First-principles data

At the DFT (r2SCAN) level, tetragonal LaAu2Al2(112) [P4/nmm] shows a vacuum work function of 3.80 eV. According to DFT (r2SCAN), tetragonal LaNi2GeSb(102) [P4/nmm] (nonmagnetic calculation) has a vacuum work function of 4.02 eV.